First-principles data

Task: estimate the hybrid DFT (HSE06) result for MgTi3Fe4 [R-3m] (remark: doubtful: it includes the strain energy of another functional's geometry).
Answer: ΔEf -0.04 eV per atom

Q: What does MACE-MPA-0 (machine-learned potential) give for SrNiCuSi [No. 186]?
A: The ΔEf is -0.41 eV per atom.

Q: What does WC give for NiRh2Al3 [P-3m1] (remark: doubtful: it includes the strain energy of another functional's geometry)?
A: The ΔEf is -0.89 eV per atom.

Q: What does SCAN give for PbCd₂ZnSe₄ [No. 1] (remark: doubtful: it includes the strain energy of another functional's geometry)?
A: The ΔEf is -0.60 eV per atom.

Task: estimate the PET-OMat-S (machine-learned potential) result for Zr4RuPd [P4/mmm].
Answer: ΔEf -0.45 eV per atom

Task: estimate the r2SCAN+rVV10 result for W₂TiMoSe₈ [No. 156].
Answer: ΔEf -0.77 eV per atom

Q: What does BLYP give for Ni₃Ag [No. 221]?
A: The ΔEf is 0.23 eV per atom.

Q: What does vdW-DF-cx give for SrNiRuGe₂ [No. 119] (remark: doubtful: it includes the strain energy of another functional's geometry)?
A: The ΔEf is -0.52 eV per atom.

Task: estimate the DFT (LDA) result for LiMgPt₃Si [No. 160] (remark: doubtful: it includes the strain energy of another functional's geometry).
Answer: ΔEf -0.77 eV per atom

Task: estimate the DFT (LDA) result for TlIF₆ [No. 166] (remark: doubtful: it includes the strain energy of another functional's geometry).
Answer: ΔEf -1.73 eV per atom

Task: estimate the TPSS result for Mg₂SiO₄ [No. 12].
Answer: ΔEf -2.68 eV per atom
As measured, Mg2SiO4 (forsterite, Pnma) has a formation enthalpy of -2173 kJ/mol (298.15 K).

Q: What does rev-vdW-DF2 give for V2MnS4Se2 [P3m1]?
A: The ΔEf is -0.81 eV per atom.

Task: estimate the BEEF-vdW result for C₆H₂Ga₂Cl₂O₄ [No. 2] (remark: doubtful: it includes the strain energy of another functional's geometry).
Answer: ΔEf -0.66 eV per atom

Q: What does MACE-MPA-0+D3(BJ) (machine-learned potential) give for LaSiTe₃ [No. 162]?
A: The ΔEf is -0.75 eV per atom.

Q: What does MACE-MPA-0 (machine-learned potential) give for Ni₂CoAl₄ [No. 123]?
A: The ΔEf is -0.56 eV per atom.

Q: What does N12 give for ordered In₀.₈Ga₀.₂P₀.₂Sb₀.₈ [No. 44]?
A: The ΔEf is -0.06 eV per atom.

Task: estimate the DFT (r2SCAN) result for RhAgCuAl₅ [No. 156].
Answer: ΔEf -0.33 eV per atom

Task: estimate the SCAN result for MgTl₂HfTe₄ [No. 125] (remark: doubtful: it includes the strain energy of another functional's geometry).
Answer: ΔEf -0.61 eV per atom

Q: What does MS1 give for In₅Al₂N₃As₄ [No. 160] (remark: doubtful: it includes the strain energy of another functional's geometry)?
A: The ΔEf is -0.03 eV per atom.

Task: estimate the SevenNet-0 (machine-learned potential) result for IrPd₈ [No. 139].
Answer: ΔEf 0.06 eV per atom

Q: What does optB86b-vdW give for Zr₃GeP [No. 63] (remark: doubtful: it includes the strain energy of another functional's geometry)?
A: The ΔEf is -0.99 eV per atom.

Q: What does DFT-PBEsol give for NbVTi4Si2C8 [Pm]?
A: The ΔEf is -0.03 eV per atom.

Q: What does DFT-PBEsol give for PbZnSSe [No. 8]?
A: The ΔEf is -0.50 eV per atom.

Q: What does PET-OMat-S (machine-learned potential) give for Pt₄HgCu₅ [No. 123]?
A: The ΔEf is -0.07 eV per atom.